Relaxed structures from a DFT study of In on Ge's site at the perfect screw dislocation in Ge (Fd-3m)

They can include metastable forms and reference structures, such as a clean host or a free molecule. Learned potentials proposed many of the starting structures, and made any amorphous part.

The defect in the dipole's cell (Ge575In, charge -1), relaxed in r2SCAN:
576
Lattice="21.2816 -19.7002 2.0054 20.7081 19.7002 -2.014 0 0 16.0607" pbc="T T T"
Ge 30.173 10.251 -0.999
Ge 27.837 9.48 -0.771
Ge 13.869 6.902 -0.663
Ge 13.873 9.36 -0.73
Ge 25.524 6.194 -0.557
Ge 16.189 10.207 -0.586
Ge 23.175 10.288 -0.565
Ge 16.185 12.669 -0.554
Ge 25.486 13.593 -0.605
Ge 18.555 6.138 -0.489
Ge 20.869 6.983 -0.477
Ge 20.857 9.443 -0.523
Ge 23.166 12.749 -0.514
Ge 18.5 13.51 -0.473
Ge 18.588 3.68 -0.343
Ge 18.475 15.97 -0.338
Ge 20.782 16.824 -0.313
Ge 20.719 19.28 -0.058
Ge 14.19 -0.476 0.048
Ge 16.448 0.377 -0.035
Ge 40.812 0.404 0
Ge 5.839 0.472 0.085
Ge 25.76 -3.66 0.408
Ge 14.116 -2.94 0.373
Ge 30.006 0.587 0.404
Ge 5.716 2.92 0.373
Ge 36.09 3.657 0.408
Ge 28.075 -2.801 0.544
Ge 33.796 2.785 0.551
Ge 8.049 3.669 0.628
Ge 11.826 -6.297 0.748
Ge 11.837 -3.877 0.668
Ge 8.048 6.148 0.73
Ge 30.464 -6.975 0.866
Ge 31.349 6.973 0.886
Ge 10.363 9.416 1.007
Ge 31.359 9.433 0.957
Ge 9.472 -6.988 1.086
Ge 10.362 6.95 1.089
Ge 32.787 -6.189 1.234
Ge 28.989 6.306 1.236
Ge 12.703 10.18 1.238
Ge 32.778 -3.721 1.31
Ge 28.977 3.893 1.322
Ge 26.676 10.294 1.288
Ge 26.673 12.761 1.348
Ge 7.065 -2.775 1.439
Ge 12.755 2.796 1.403
Ge 15.053 6.103 1.394
Ge 17.363 9.401 1.439
Ge 24.349 9.473 1.425
Ge 15.015 13.484 1.444
Ge 15.073 3.642 1.548
Ge 22.042 6.168 1.538
Ge 17.373 6.942 1.491
Ge 24.357 7.014 1.459
Ge 19.68 10.244 1.484
Ge 19.669 12.703 1.527
Ge 21.983 13.548 1.519
Ge 4.75 -3.639 1.562
Ge 35.103 -2.931 1.58
Ge 26.705 2.924 1.601
Ge 10.756 -0.569 1.672
Ge 19.761 2.857 1.701
Ge 22.066 3.708 1.678
Ge 21.951 16.005 1.662
Ge 35.03 -0.474 1.887
Ge 26.592 0.458 1.933
Ge 17.54 -0.456 2.034
Ge 24.345 -0.399 2.01
Ge 2.293 0.44 1.987
Ge 12.972 0.368 1.962
Ge 19.839 0.402 1.98
Ge 37.334 0.375 2.002
Ge 6.977 -0.34 2.114
Ge 20.04 -16.84 2.274
Ge 22.345 -15.984 2.297
Ge 22.237 -3.699 2.303
Ge 17.596 -2.912 2.276
Ge 24.541 -2.845 2.344
Ge 22.322 -13.525 2.433
Ge 19.958 -6.998 2.439
Ge 22.27 -6.155 2.448
Ge 15.289 -3.757 2.382
Ge 37.263 2.828 2.358
Ge 4.545 3.741 2.386
Ge 17.668 -12.751 2.478
Ge 24.636 -12.684 2.509
Ge 17.655 -10.294 2.53
Ge 24.636 -10.223 2.542
Ge 19.971 -9.455 2.484
Ge 15.302 -6.213 2.523
Ge 15.353 -13.586 2.575
Ge 26.958 -6.919 2.615
Ge 10.626 -2.893 2.614
Ge 12.986 -9.496 2.739
Ge 26.953 -9.378 2.682
Ge 12.989 -7.046 2.743
Ge 29.309 -3.641 2.68
Ge 32.555 3.656 2.671
Ge 29.296 -6.118 2.806
Ge 9.202 3.005 2.761
Ge 32.545 6.12 2.815
Ge 9.106 0.595 3.046
Ge 30.053 0.636 2.974
Ge 30.174 10.27 3.023
Ge 33.989 -7.071 3.233
Ge 8.299 -6.129 3.165
Ge 30.195 3.041 3.241
Ge 11.552 6.11 3.168
Ge 8.316 -3.655 3.283
Ge 31.625 -2.884 3.329
Ge 11.555 3.64 3.313
Ge 27.833 7.045 3.3
Ge 13.871 9.385 3.295
Ge 27.838 9.498 3.283
Ge 13.878 6.923 3.362
Ge 16.193 10.213 3.431
Ge 23.172 10.279 3.448
Ge 25.483 13.58 3.397
Ge 18.547 6.13 3.524
Ge 25.517 6.208 3.469
Ge 20.863 6.976 3.534
Ge 20.854 9.436 3.489
Ge 16.184 12.672 3.462
Ge 23.165 12.739 3.497
Ge 18.499 13.516 3.544
Ge 36.279 -3.755 3.582
Ge 3.546 -2.836 3.631
Ge 16.265 2.814 3.616
Ge 25.533 3.749 3.597
Ge 38.589 -2.911 3.694
Ge 23.23 2.896 3.712
Ge 18.576 3.669 3.669
Ge 18.473 15.976 3.681
Ge 20.779 16.827 3.707
Ge 38.557 -0.451 3.946
Ge 27.939 -0.332 3.882
Ge 3.383 -0.391 3.983
Ge 20.986 -0.422 4.026
Ge 16.309 0.368 3.987
Ge 23.26 0.441 3.999
Ge 33.972 0.377 4.007
Ge 40.852 0.403 3.997
Ge 20.71 19.281 3.99
Ge 13.99 -0.492 4.098
Ge 5.641 0.459 4.064
Ge 23.523 -16.807 4.276
Ge 18.867 -16.025 4.322
Ge 18.763 -3.733 4.303
Ge 21.068 -2.877 4.278
Ge 31.747 -0.556 4.282
Ge 18.79 -6.19 4.44
Ge 25.744 -3.638 4.42
Ge 14.114 -2.94 4.387
Ge 5.715 2.922 4.389
Ge 36.07 3.646 4.432
Ge 18.837 -13.564 4.463
Ge 25.81 -13.502 4.519
Ge 21.153 -12.719 4.453
Ge 21.144 -10.258 4.494
Ge 23.463 -9.415 4.535
Ge 16.476 -7.029 4.519
Ge 23.456 -6.953 4.481
Ge 28.06 -2.773 4.534
Ge 14.168 -12.781 4.63
Ge 16.481 -9.487 4.554
Ge 25.775 -6.106 4.576
Ge 11.78 -3.688 4.644
Ge 33.75 2.803 4.58
Ge 28.131 -12.686 4.692
Ge 14.166 -10.328 4.697
Ge 28.132 -10.228 4.705
Ge 7.994 3.859 4.683
Ge 11.782 -6.167 4.75
Ge 8.003 6.279 4.76
Ge 30.469 -6.981 4.883
Ge 31.353 6.959 4.891
Ge 30.461 -9.444 4.959
Ge 10.367 9.428 5.02
Ge 31.354 9.424 4.968
Ge 9.466 -6.965 5.114
Ge 10.358 6.967 5.095
Ge 32.825 -6.293 5.215
Ge 32.828 -3.868 5.283
Ge 29.031 6.176 5.254
Ge 12.698 10.206 5.272
Ge 26.654 10.327 5.309
Ge 7.076 -2.816 5.42
Ge 29.033 3.706 5.356
Ge 15.055 6.082 5.409
Ge 24.341 9.477 5.444
Ge 26.655 12.78 5.373
Ge 12.766 2.757 5.451
Ge 17.372 6.935 5.508
Ge 24.344 7.017 5.48
Ge 17.365 9.398 5.454
Ge 19.684 10.242 5.498
Ge 19.675 12.703 5.539
Ge 15.017 13.485 5.464
Ge 21.991 13.55 5.531
Ge 4.756 -3.66 5.564
Ge 35.11 -2.937 5.594
Ge 26.705 2.928 5.608
Ge 15.083 3.617 5.569
Ge 22.031 6.174 5.555
Ge 9.075 0.549 5.686
Ge 19.751 2.858 5.715
Ge 22.056 3.715 5.693
Ge 21.962 16.011 5.674
Ge 35.179 -0.472 5.927
Ge 26.801 0.476 5.898
Ge 17.529 -0.459 6.004
Ge 6.86 -0.388 5.978
Ge 24.491 -0.386 6.005
Ge 19.808 0.403 5.976
Ge 37.443 0.374 6.007
Ge 12.855 0.323 6.128
Ge 2.299 0.437 6.057
Ge 20.052 -16.843 6.287
Ge 22.356 -15.993 6.309
Ge 22.246 -3.689 6.321
Ge 17.586 -2.913 6.284
Ge 22.33 -13.533 6.447
Ge 15.282 -3.761 6.402
Ge 24.556 -2.834 6.371
Ge 37.278 2.818 6.364
Ge 4.544 3.741 6.4
Ge 17.659 -12.755 6.497
Ge 24.645 -12.69 6.524
Ge 17.652 -10.295 6.547
Ge 19.97 -9.453 6.502
Ge 19.961 -6.995 6.458
Ge 15.3 -6.218 6.531
Ge 22.277 -6.149 6.465
Ge 15.34 -13.594 6.6
Ge 24.636 -10.231 6.557
Ge 26.953 -6.949 6.623
Ge 9.204 2.873 6.628
Ge 12.978 -9.494 6.723
Ge 26.961 -9.416 6.69
Ge 12.978 -7.035 6.708
Ge 29.27 -3.659 6.668
Ge 32.507 3.638 6.715
Ge 29.277 -6.131 6.815
Ge 10.628 -3.021 6.778
Ge 32.522 6.113 6.835
Ge 31.716 -0.61 6.925
Ge 30.171 10.256 7.034
Ge 10.726 -0.612 7.063
Ge 8.278 -6.123 7.192
Ge 31.624 -3.023 7.21
Ge 11.531 6.107 7.174
Ge 33.979 -7.038 7.284
Ge 8.277 -3.655 7.333
Ge 11.514 3.634 7.296
Ge 27.829 7.043 7.263
Ge 13.876 9.352 7.295
Ge 27.834 9.491 7.266
Ge 30.187 2.893 7.368
Ge 13.871 6.897 7.365
Ge 16.19 10.207 7.444
Ge 25.486 13.596 7.429
Ge 18.554 6.138 7.543
Ge 25.519 6.199 7.475
Ge 20.857 9.444 7.51
Ge 23.174 10.29 7.468
Ge 16.186 12.669 7.477
Ge 23.166 12.751 7.519
Ge 36.28 -3.757 7.598
Ge 3.568 -2.84 7.638
Ge 16.283 2.823 7.645
Ge 25.534 3.742 7.614
Ge 20.868 6.985 7.556
Ge 18.502 13.508 7.556
Ge 38.585 -2.911 7.716
Ge 23.227 2.894 7.718
Ge 18.587 3.68 7.691
Ge 18.476 15.967 7.693
Ge 20.782 16.822 7.717
Ge 33.846 0.316 7.885
Ge 38.542 -0.457 7.997
Ge 3.528 -0.392 8.007
Ge 20.975 -0.422 8.013
Ge 27.835 -0.386 8.014
Ge 16.445 0.377 8.001
Ge 23.273 0.436 7.962
Ge 40.821 0.404 8.028
Ge 20.724 19.278 7.971
Ge 14.189 -0.476 8.081
Ge 5.844 0.471 8.115
Ge 23.519 -16.805 8.303
Ge 18.874 -16.023 8.33
Ge 18.757 -3.728 8.314
Ge 21.062 -2.876 8.29
Ge 30.047 0.566 8.269
Ge 25.751 -3.662 8.436
Ge 14.115 -2.939 8.405
Ge 5.717 2.92 8.403
Ge 36.069 3.618 8.434
Ge 18.841 -13.565 8.475
Ge 25.812 -13.501 8.544
Ge 21.155 -12.721 8.462
Ge 21.145 -10.263 8.507
Ge 23.461 -9.42 8.548
Ge 16.466 -7.031 8.535
Ge 23.453 -6.961 8.497
Ge 18.781 -6.187 8.454
Ge 14.147 -12.776 8.649
Ge 16.473 -9.491 8.57
Ge 25.773 -6.125 8.589
Ge 28.068 -2.815 8.578
Ge 33.752 2.753 8.562
Ge 14.145 -10.308 8.709
Ge 11.836 -3.876 8.7
Ge 8.05 3.669 8.657
Ge 28.125 -12.665 8.76
Ge 28.129 -10.212 8.752
Ge 11.826 -6.295 8.78
Ge 8.048 6.148 8.76
Ge 30.465 -6.973 8.894
Ge 31.35 6.969 8.916
Ge 30.465 -9.439 8.976
Ge 10.361 9.417 9.035
Ge 31.357 9.431 8.987
Ge 9.472 -6.984 9.119
Ge 10.362 6.951 9.117
Ge 32.786 -6.182 9.24
Ge 32.781 -3.709 9.333
Ge 28.989 3.861 9.332
Ge 28.995 6.281 9.251
Ge 12.703 10.179 9.254
Ge 26.675 10.296 9.325
Ge 12.754 2.797 9.434
Ge 15.052 6.105 9.426
Ge 26.673 12.763 9.383
Ge 7.065 -2.774 9.471
Ge 17.371 6.943 9.522
Ge 24.356 7.015 9.494
Ge 17.362 9.402 9.47
Ge 24.348 9.475 9.458
Ge 19.678 10.246 9.516
Ge 15.011 13.487 9.472
Ge 4.749 -3.637 9.596
Ge 35.109 -2.938 9.61
Ge 26.709 2.92 9.621
Ge 15.072 3.643 9.58
Ge 22.041 6.169 9.571
Ge 19.667 12.704 9.56
Ge 21.981 13.548 9.551
Ge 10.755 -0.568 9.705
Ge 19.762 2.857 9.734
Ge 22.068 3.709 9.712
Ge 21.948 16.006 9.694
Ge 35.004 -0.487 9.909
Ge 26.637 0.453 9.946
Ge 24.377 -0.397 10.026
Ge 2.297 0.439 10.015
Ge 12.971 0.369 9.995
Ge 19.84 0.402 10.017
Ge 37.319 0.369 10.006
Ge 17.54 -0.456 10.069
Ge 6.977 -0.339 10.146
Ge 20.041 -16.841 10.306
Ge 22.346 -15.985 10.328
Ge 22.24 -3.699 10.333
Ge 17.596 -2.913 10.309
Ge 15.288 -3.757 10.414
Ge 24.546 -2.845 10.378
Ge 37.252 2.817 10.391
Ge 4.545 3.739 10.416
Ge 22.321 -13.527 10.464
Ge 17.654 -12.769 10.508
Ge 24.636 -12.686 10.539
Ge 19.965 -9.463 10.514
Ge 19.955 -7.003 10.468
Ge 22.269 -6.158 10.478
Ge 15.333 -13.612 10.603
Ge 17.647 -10.307 10.56
Ge 24.635 -10.226 10.573
Ge 26.957 -6.924 10.646
Ge 15.301 -6.214 10.554
Ge 10.625 -2.893 10.646
Ge 26.951 -9.382 10.712
Ge 29.315 -3.656 10.709
Ge 32.548 3.635 10.704
Ge 12.985 -9.499 10.77
Ge 12.988 -7.048 10.774
Ge 29.294 -6.128 10.836
Ge 9.202 3.006 10.792
Ge 32.543 6.104 10.842
Ge 30.108 0.591 10.87
Ge 9.105 0.597 11.079
Ge 30.175 10.264 11.054
Ge 33.988 -7.074 11.245
Ge 8.299 -6.128 11.198
Ge 30.197 2.991 11.246
Ge 11.55 6.113 11.198
Ge 8.315 -3.654 11.316
Ge 31.633 -2.906 11.343
Ge 11.553 3.643 11.344
Ge 27.846 7.02 11.325
Ge 13.865 9.395 11.323
Ge 27.844 9.481 11.309
Ge 13.874 6.93 11.391
Ge 25.482 13.581 11.43
Ge 25.524 6.201 11.497
Ge 20.853 9.437 11.521
Ge 16.19 10.216 11.46
Ge 23.171 10.28 11.48
Ge 16.178 12.675 11.493
Ge 23.163 12.74 11.529
Ge 36.272 -3.752 11.624
Ge 16.265 2.816 11.647
Ge 25.544 3.742 11.625
Ge 18.547 6.13 11.555
Ge 20.863 6.977 11.566
Ge 18.493 13.518 11.574
Ge 38.584 -2.913 11.722
Ge 3.544 -2.835 11.664
Ge 23.239 2.892 11.741
Ge 18.576 3.67 11.7
Ge 18.467 15.979 11.713
Ge 20.774 16.827 11.738
Ge 27.996 -0.343 11.886
Ge 38.545 -0.454 11.963
Ge 3.381 -0.391 12.015
Ge 33.957 0.348 12.03
Ge 16.309 0.37 12.019
Ge 23.291 0.437 12.024
Ge 40.843 0.4 12.016
Ge 20.697 19.282 12.018
Ge 13.99 -0.491 12.129
Ge 21.008 -0.422 12.053
Ge 5.639 0.459 12.097
Ge 31.728 -0.584 12.213
Ge 23.523 -16.809 12.306
Ge 18.767 -3.734 12.333
Ge 21.073 -2.878 12.309
Ge 18.858 -16.031 12.35
Ge 25.757 -3.641 12.449
Ge 14.113 -2.94 12.418
Ge 5.713 2.922 12.42
Ge 18.831 -13.571 12.494
Ge 25.808 -13.505 12.549
Ge 21.148 -12.723 12.482
Ge 21.141 -10.262 12.524
Ge 16.476 -7.032 12.549
Ge 23.455 -6.956 12.51
Ge 18.791 -6.192 12.47
Ge 36.055 3.633 12.467
Ge 16.479 -9.492 12.584
Ge 23.46 -9.419 12.564
Ge 25.774 -6.111 12.607
Ge 28.079 -2.786 12.571
Ge 33.735 2.778 12.618
Ge 14.164 -12.792 12.661
Ge 28.13 -12.69 12.722
Ge 14.164 -10.336 12.726
Ge 28.13 -10.233 12.736
Ge 11.78 -3.69 12.675
Ge 7.993 3.859 12.714
Ge 11.781 -6.169 12.781
Ge 8.002 6.279 12.791
Ge 30.467 -6.986 12.916
Ge 31.359 6.945 12.923
Ge 30.458 -9.447 12.989
Ge 31.356 9.413 12.997
Ge 9.466 -6.969 13.144
Ge 10.357 6.969 13.127
Ge 10.365 9.43 13.052
Ge 32.831 -6.313 13.228
Ge 32.827 -3.902 13.308
Ge 29.043 6.143 13.279
Ge 12.695 10.211 13.305
Ge 26.658 10.317 13.334
Ge 29.05 3.663 13.393
Ge 15.051 6.088 13.439
Ge 26.656 12.773 13.4
Ge 7.074 -2.816 13.452
Ge 12.765 2.758 13.481
Ge 17.37 6.937 13.538
Ge 24.35 7.012 13.508
Ge 17.362 9.399 13.484
Ge 24.344 9.472 13.473
Ge 19.681 10.244 13.528
Ge 15.012 13.487 13.496
Ge 4.755 -3.659 13.596
Ge 35.095 -2.925 13.633
Ge 26.714 2.919 13.638
Ge 15.081 3.621 13.599
Ge 22.035 6.171 13.584
Ge 19.671 12.705 13.569
Ge 21.988 13.552 13.562
Ge 9.073 0.55 13.719
Ge 19.755 2.858 13.743
Ge 22.062 3.712 13.721
Ge 21.959 16.012 13.704
Ge 26.849 0.471 13.923
Ge 17.536 -0.459 14.03
Ge 35.168 -0.454 13.987
Ge 6.858 -0.388 14.01
Ge 24.527 -0.39 14.032
Ge 19.818 0.402 14
Ge 37.437 0.37 14.025
Ge 2.289 0.437 14.086
Ge 12.854 0.324 14.158
Ge 20.045 -16.847 14.315
Ge 22.35 -15.998 14.337
Ge 17.588 -2.913 14.313
Ge 15.284 -3.763 14.431
Ge 22.254 -3.688 14.351
Ge 24.568 -2.838 14.401
Ge 37.276 2.818 14.397
Ge 4.541 3.739 14.43
Ge 22.325 -13.539 14.476
Ge 17.654 -12.76 14.527
Ge 19.969 -9.455 14.532
Ge 19.962 -6.996 14.488
Ge 22.279 -6.149 14.495
Ge 15.336 -13.604 14.633
Ge 24.638 -12.699 14.554
Ge 17.65 -10.299 14.577
Ge 24.627 -10.243 14.587
Ge 15.301 -6.22 14.56
Ge 26.95 -9.434 14.721
Ge 12.979 -7.039 14.737
Ge 26.938 -6.974 14.653
Ge 29.269 -3.703 14.712
Ge 9.203 2.873 14.659
Ge 12.978 -9.499 14.753
Ge 29.253 -6.16 14.848
Ge 10.627 -3.022 14.808
Ge 32.496 3.617 14.773
In 31.666 -0.592 14.914
Ge 32.522 6.097 14.871
Ge 10.726 -0.613 15.092
Ge 8.278 -6.126 15.222
Ge 31.62 -3.128 15.242
Ge 11.53 6.108 15.205
Ge 33.973 -7.032 15.319
Ge 11.513 3.635 15.327
Ge 27.837 7.03 15.287
Ge 8.277 -3.657 15.363
Ge 30.165 2.882 15.454
Ge 36.273 -3.755 15.628
Ge 25.54 3.736 15.644
Ge 38.578 -2.908 15.749
Ge 3.565 -2.839 15.668
Ge 16.283 2.823 15.672
Ge 23.231 2.891 15.747
Ge 38.529 -0.453 16.028
Ge 3.522 -0.391 16.037
Ge 20.982 -0.422 16.038
Ge 23.284 0.433 15.984
Ge 33.879 0.365 15.984
Ge 27.824 -0.36 16.089
Ge 23.515 -16.806 16.332
Ge 18.759 -3.727 16.343
Ge 21.065 -2.876 16.318
Ge 18.87 -16.023 16.359
Ge 18.842 -13.564 16.505
Ge 21.154 -12.721 16.491
Ge 21.145 -10.262 16.537
Ge 23.454 -6.96 16.528
Ge 18.783 -6.187 16.483
Ge 25.81 -13.503 16.574
Ge 16.473 -9.491 16.601
Ge 23.461 -9.42 16.578
Ge 16.467 -7.031 16.565
Ge 25.773 -6.125 16.618
Ge 14.146 -12.779 16.682
Ge 14.145 -10.31 16.739
Ge 28.123 -12.668 16.791
Ge 28.126 -10.215 16.783
Ge 30.463 -9.441 17.01
